Computed values

According to AM05, PbO (Fm-3m) has a bulk modulus B_0 of 93 GPa. In the lab, PbO (massicot, Pbcm) shows a bulk modulus of 22.7 GPa (single crystal, isothermal, single-crystal XRD compression).